crystal	space group	functional	result
Li4LaGe2	R-3m	DFT (r2SCAN)	ρ 3.77 g/cc; formation energy ΔE$_{cp}$ relative to the most competing phases 32 meV per atom; cohesive energy per atom 3.10 eV atom⁻¹; DOS at the Fermi level 0.45 per eV per atom
InGaF6	R-3	DFT (r2SCAN)	ρ 4.77 g/cc; formation energy ΔE$_{cp}$ relative to the most competing phases -6 meV per atom; cohesive energy per atom 4.17 eV atom⁻¹
tetragonal Li$_2$IBr	I$\bar{4}$2d	DFT (r2SCAN)	ρ 3.18 g/cc; formation energy ΔE$_{cp}$ relative to the most competing phases 8 meV per atom; cohesive energy per atom 2.99 eV atom⁻¹
InAlN2	Pna21	DFT (r2SCAN)	ρ 5.54 g/cc; formation energy ΔE$_{cp}$ relative to the most competing phases 13 meV per atom; cohesive energy per atom 4.74 eV atom⁻¹